DFT results

Task: estimate the rev-vdW-DF2 result for Al-terminated Al3Ti(110) with an adlayer of CN (1.4 nm² cell) (remark: the surface itself rearranges).
Answer: work function (2.9 per nm²) 4.33 eV, mean Bader charge per adsorbate (2.9 per nm²) -2.35 e and work function (4.3 per nm²) 4.51 eV

Task: estimate the RPBE result for an As_Si substitutional defect at the Σ5 (210)[001] symmetric tilt GB in NiSi2 (fluorite) (one solute atom per 1.30 nm²) (remark: not checked against measurements).
Answer: segregation energy from a substitutional site in bulk NiSi2 (negative if bound) (most stable site) -0.52 eV

Q: What does ωB97M-V//ωB97X-D3(BJ) give for gaseous NiF(dmap)⁺ (doublet, cation of: (1-dimethylamino-2-propoxo)fluoronickel)?
A: The electronic energy of the quartet relative to the doublet is 0.48 eV.

Task: estimate the r2SCAN result for Si3N4 (No. 176) (β-Si3N4-type structure, in uniaxial strain normal to (0001), lateral lattice held).
Answer: true tensile stress (at 18% tensile strain) 58.4 GPa, true tensile stress (at 21% tensile strain) 61.1 GPa, true tensile stress (at 24% tensile strain) 62.6 GPa, true tensile stress (at 27% tensile strain) 63.2 GPa, true tensile stress (at 30% tensile strain) 62.9 GPa and true tensile stress (at 33% tensile strain) 62.0 GPa

Q: What does DD-PBE0 on HSE06 geometries give for interstitial Si in diamond cubic Si (Fd-3m) (charge +1, spin 1/2, about C3v symmetry, nucleus: Si with 4 Si at 2.35 to 2.38 Å, 3.06 Å from the atom with the most spin, mean of 3 alike) (remark: this charge is never the stable one)?
A: The net spin on the atom (in its Voronoi cell) is 0.021 electrons.

Task: estimate the RPBE result for adsorbed Al cluster of size n = 3 on Mo(110) (unreacted with the surface) (remark: the same calculation in r2SCAN+rVV10 missed its lab check).
Answer: energy of the heaped or upright form less the flat-lying form 1.68 eV

Task: estimate the HSE06 on r2SCAN geometries result for an O atom (bonded to 2 In and 1 Ga; 3.77 Å from the defect) at interstitial H (charge -1; as H on metal; nearest metals Ga at 1.6 Å, Ga at 2.5 Å, In at 2.7 Å, Ga at 3.2 Å and Ga at 3.8 Å) in amorphous InGaZnO4 with a low mass density of 5.24 g cm⁻³ (remark: such values missed their lab check; a learned potential made the glass; usually not the lowest form at this charge).
Answer: quadrupole coupling C_Q of ¹⁷O 5.64 MHz

Q: What does RPBE give for the Si adatom on Si-terminated fluorite CoSi2(311) (ideal cut, lowest-energy termination) (remark: not checked against measurements; this ideal face wouldn't be stable in equilibrium)?
A: The effective formation energy (against the bulk, stoichiometric crystal at 300 °C) is -0.49 eV.

Task: estimate the RPBE//r2SCAN+rVV10 result for the reaction Zn* + 2 Cl* + 2 Hacac(g) → Zn vacancy + Zn(acac)2(g) + 2 HCl(g) at a top Zn atom (originally bonded to 4 Cl) on δ-ZnCl2(100) (1.82 nm² cell) (remark: r2SCAN+rVV10 missed its lab check on which materials etch).
Answer: overall reaction energy per atom removed 1.86 eV

Task: estimate the rev-vdW-DF2 result for Rh(cyclo[CH2CH2CHCHCH2CHCHCH]) adspecies on the (211) surface of rhodium.
Answer: shortest bond from adsorbate Rh to surface Rh 2.59 Å, shortest bond from adsorbate C to surface Rh 2.15 Å, shortest bond from adsorbate H to surface Rh 1.87 Å, longest C-C bond length within the adsorbate 1.53 Å, longest Rh-C bond length within the adsorbate 2.19 Å and C-H bond length within the adsorbate 1.17 Å

Q: What does r2SCAN+rVV10 give for the reaction O-H* + Mo(NMe2)4 → O-Mo(NMe2)3* + HNMe2 (Mo(NMe2)4 = tetrakis(dimethylamido)molybdenum) at a full inhibitor layer of acetic acid (bound by AcOH + OH* → C2H3O2* + H2O; 3.4 per nm²) on a-SiO2 with a surface OH coverage of 4.1 per nm² (1.45 nm² cell) (remark: not checked against measurements; one patch of a glass that a learned potential made; the slab has a lower form)?
A: The reaction energy (from the separated reactants to the adsorbed products) is -0.53 eV and the reaction energy (from the separated reactants to the separated products) is -0.12 eV.

Task: estimate the r2SCAN on HSE06 geometries result for interstitial H in 3C-SiC (F-43m) (3C polytype, charge 0, spin 1/2, about Cs symmetry) (remark: this charge is never the stable one; the cell is far too small for this state).
Answer: net spin on all the C atoms 0.23 electrons, net spin on all the H atoms 0.02 electrons and net spin on all the Si atoms 0.76 electrons

Task: estimate the HSE06 on r2SCAN geometries result for an O atom (bonded to 3 Ga; 2.73 Å from the defect) at an O vacancy holding two H (charge +2; as one H on metal and a hydroxyl; the missing O was bonded to 3 Ga; nearest metals Ga at 1.8 Å, Ga at 1.9 Å, Ga at 2.4 Å, Ga at 3.1 Å and Ga at 3.5 Å) in amorphous-phase Ga2O3 (remark: such values missed their lab check; a learned potential made the glass).
Answer: quadrupole coupling C_Q of ¹⁷O 6.28 MHz

Q: What does r2SCAN on r2SCAN+rVV10 geometries give for a C atom (bonded to 4 C) of intact adsorbed tBuCOOH on clean (0001) surface of ruthenium (coverage 0.99 per nm²) (remark: the hole is probably overscreened in this small cell; a charge-transfer final state, so the main line may lie higher)?
A: The Bader charge of C (with the core hole, counting its charge) is -0.99 e and the adsorbate's gain of Bader electrons with the core hole (which overstates the charge transfer) is 0.42.

Q: What does r2SCAN with semicore states give for a Ga atom (bonded to 4 O at 1.79 to 1.91 Å) in amorphous In-Ga-O with In:Ga = 1:5 (defect-free, quenched sample 1) (remark: such values missed their lab check; a learned potential made the glass)?
A: The quadrupole coupling C_Q of ⁷¹Ga is 24.5 MHz.

Q: What does rev-vdW-DF2 give for the reaction Ir(CH3C(O)CC(CH3)O)(acac)2* → Ir(acac)2* + CH3C(O)CC(CH3)O* on Ir(211) (acac: acetylacetonate) (remark: the barrier may be too low, as DFT didn't follow the whole path)?
A: The Ir-O distance in the transition state (breaking bond) is 3.10 Å, the magnitude of the transition state's imaginary frequency (rigid slab) is 50 cm-1, the net Bader charge on the adsorbate in the transition state is -1.10 e and the zero-point correction to the forward barrier is -0.09 eV.

Q: What does HSE06 give for monoclinic (P21/c) Hf0.5Zr0.5O2 with Al on 3.12% of the cation sites, Y on 3.12% of the cation sites and compensating vacancies on 1.56% of the O sites (stress-free, one quasi-random Hf15Zr15AlYO63 cell) (remark: not checked against measurements)?
A: The mean optical permittivity is 4.32.

Task: estimate the rev-vdW-DF2 result for Ta2Br10 as a crystalline solid (molecular crystal, space group C2/m, 3 formula units per primitive cell).
Answer: density 5.178 g/cm³, lattice constant along the unique axis 18.727 Å and lowest optical phonon wavenumber at Γ 20 cm-1

Task: estimate the transition-state theory on HSE06-D3(BJ)//r2SCAN+rVV10 result for the reaction [C6H5S]* + HfCl4 → Cl* + [C6H5S]HfCl3 at a full inhibitor layer of benzenethiol (bound by PhSH + OH* → C6H5S* + H2O; 4.2 per nm²) on a-HfO2 with a surface OH coverage of 6.7 per nm² (1.19 nm² cell, gas at 10 Pa) (remark: not checked against measurements; one patch of a glass that a learned potential made; other bonds change too; with estimated vibrations).
Answer: Arrhenius activation energy of the reaction from the adsorbed state (250 °C) 0.67 eV, log10 of the rate constant of the reaction from the adsorbed state in s⁻¹ (250 °C) 6.7 and log10 of the reaction probability per collision (250 °C) -5.0

Task: estimate the LC-ωPBE + transition-state theory with a kT/h prefactor result for a dangling bond of Si3≡Si• type near the Si(001)/HfSiO4 interface (0.6 Å into the Si from interface 1, the upper (001) face of Si against HfSiO4, total charge 0, reaction: Si• + HF → Si-F + H) (remark: one path at one site in one model; the released atom ends up bonded, not free; more than one step, with one saddle converged; not checked against measurements).
Answer: log10 of the zero-point-corrected forward rate per second (at 125 °C) -0.4, log10 of the zero-point-corrected forward rate per second (at 400 °C) 5.3, log10 of the zero-point-corrected reverse rate per second (at 125 °C) 5.8 and log10 of the zero-point-corrected reverse rate per second (at 400 °C) 9.0

Q: What does r2SCAN give for orthorhombic Pca2_1 HfO2 with Al and Sc on 6.25% and 6.25% of the cation sites and compensating V_O on 3.12% of the O sites (stress-free, one quasi-random Hf28Al2Sc2O62 cell, uniform polarization reversal through the tetragonal structure) (remark: not checked against measurements; the tetragonal structure is distorted)?
A: The switching barrier is 37.2 meV per formula unit, the energy of the reversed state relative to the start, with the dopants left in place is -6.1 meV per formula unit and the spontaneous polarization (half the charge switched along c) is 40.3 μC/cm².

Q: What does rev-vdW-DF2 give for the reaction TiNI* + H* → TiN* + HI* on N/Ti-terminated TiN(100) (remark: this method puts whole depositions too far uphill)?
A: The reaction energy (each species adsorbed separately) is 2.19 eV.

Task: estimate the ωB97X-D3(BJ) result for gaseous PdCl (name: palladium monochloride).
Answer: Hirshfeld charge on the Pd atom 0.47 e, Hirshfeld charge on the Cl atom -0.47 e, Hirshfeld spin population on the Pd atom 0.86 and Hirshfeld spin population on the Cl atom 0.14

Q: What does r2SCAN+rVV10 give for lone V atom on a one-layer-thick, defect-free h-BN membrane without a substrate (where it lands, in a periodic sheet of 72 atoms)?
A: The highest filled level relative to the vacuum (on the atom's side) is -3.08 eV and the lowest empty level relative to the vacuum (on the atom's side) is -1.97 eV.